{"formula": "NiBa3Ge2O8", "sg": "P-3m1", "xc": "r2SCAN+U", "E(VB) − E(VB−1) in the spin channel of the valence-band maximum [eV]": 0.00}
{"formula": "ordered Mo3Ge0.75Si0.25", "sg": "Pmmm", "xc": "r2SCAN", "g(EF) [per eV per atom]": 0.47}